| compound | space group | case | theory | remark | result |
|---|---|---|---|---|---|
| SrCuGaN | P4/nmm | (100) surface, 11.2 Å film | r²SCAN | - | electronic density of states near the Fermi level (within about 0.2 eV) 0.240 states/eV per atom |
| SrMoO4 | P21/c | (001) surface, 10.5 Å film | GGA-PBEsol | doubtful: the cell isn't fully relaxed | E_vac − E_VBM 7.3 eV |
| Ca₅Sb₃ | P6₃/mcm | Bi-on-Sb substitution (Bi_Sb), 1 out of 12 | MS-PBEl | doubtful: it includes the strain energy of another functional's geometry | energy of substitution 0.4 eV |
| N₆RuTi₃Zr₂ (010) surface | C2/m | 13.8 Å thick film | SG4 | - | workfunction 2.9 eV |